{"formula": "pristine Ru(0001)", "case": "reaction C4H10O3P* + H2 → BuPO3H2 + H* at a full inhibitor layer of butylphosphonic acid (bound by BuPO3H2 → PC4H10O3* + ½ H2; 5.7 per nm²), 1.57 nm² cell", "xc": "optB88-vdW//r²SCAN+rVV10", "remark": "r2SCAN+rVV10 missed its lab check on layers' densities and losses; other bonds change too", "reaction energy (from the separated reactants to the separated products) [eV]": 1.45, "desorption energy of the gaseous product [eV]": 0.83}